Compound  Space group  System  Functional  Remark  Result
CaZrFe4Si4  P4/mmm  neutral Va_Si center (4-fold site), 40-atom cell  DFT (PBEsol)  doubtful  net spin magnetisation per cell 3.111 μ_B
Te4O9  R-3  Br_Te center (6-fold site), 1 in 8  MS2  -  net spin magnetisation per cell 1 μ_B; highest spin moment of any atom 0.155 μ_B
Cd2MnSbO6  C2/m  Zn substituting for Cd, 1 in 8  AM05  not the ground state  net spin magnetisation per cell 16 μ_B; highest spin moment of any atom 3.614 μ_B
Sc3In2AlN6  Pmm2  Ti_Sc center (site 2 of 3), 1 in 12  DFT (PBEsol)  doubtful  net spin magnetisation per cell 0.430 μ_B; highest spin moment of any atom 0.105 μ_B
Al2S3  -  Zn_Al center (6-fold site) in a sheet, 1 in 8  DFT (r2SCAN)  -  net spin magnetisation per cell 1 μ_B; highest spin moment of any atom 0.227 μ_B
CuSO4  Pnma  neutral Cu_i center, 48-atom cell  r2SCAN+D3(BJ)-ATM  not the ground state  net spin magnetisation per cell 7 μ_B; highest spin moment of any atom 0.667 μ_B
SrPb3Ti4O12  Amm2  Al_Pb center (site 1 of 3), 1 in 6  DFT (r2SCAN)  doubtful: the moment doesn't fit the electron count, so bands are partly filled on this k-mesh  net spin magnetisation per cell 0.778 μ_B; highest spin moment of any atom 0.148 μ_B
WMoSe4  P-6m2  neutral Mo interstitial, 24-atom cell  r2SCAN+rVV10  doubtful: the moment doesn't fit the electron count, so bands are partly filled on this k-mesh  net spin magnetisation per cell 0.868 μ_B; highest spin moment of any atom 0.481 μ_B